{"formula": "Ti at the Σ11 (113)[1-10] symmetric tilt grain boundary in fcc Rh", "case": "one solute atom per 0.84 nm²", "xc": "PBEsol", "remark": "the same calculation in r2SCAN missed its lab check", "segregation energy at the preferred site with respect to the substitutional position in bulk Rh (negative = exothermic) [eV]": -0.06}
{"formula": "Cl at the coincidence-site interface joining Rh(111) to TiN(001)", "case": "Γ = 1/1.00 atoms/nm², 16:11 interface supercell, twisted by 4.3°, TiN lattice strained 2.4% and -0.8%", "xc": "PBEsol", "remark": "not checked against measurements; an idealized interface, with no sites tried inside the TiN", "segregation energy at the preferred site with respect to the substitutional position in bulk Rh (negative = exothermic) [eV]": -1.72}
{"formula": "S at the Rh/TaN coincidence phase boundary, (111) plane of Rh against the Ta-terminated (0001) plane of WC-type TaN", "case": "substitutional on Rh (1.3 Å from the interface plane, one solute per 1.00 nm²), 16:13 commensurate cells, misorientation 13.9°, TaN strains 1.5% and 1.5%", "xc": "r2SCAN", "remark": "not checked against measurements; an idealized interface, with no sites tried inside the TaN", "ΔE_seg (bulk Rh substitutional reference, negative = exothermic segregation) [eV]": -0.69}
{"formula": "ruthenium at the coincidence-lattice interface of rhodium (111) with the (0001) face of β-phase Si3N4", "case": "Γ = 1/1.56 atoms/nm², 25:3 interface supercell, twisted by 30°, Si3N4 lattice strained 2% and 2%", "xc": "PBEsol", "remark": "not checked against measurements; an idealized interface, with no sites tried inside the Si3N4", "segregation energy at the preferred site with respect to the substitutional position in bulk Rh (negative = exothermic) [eV]": -0.08}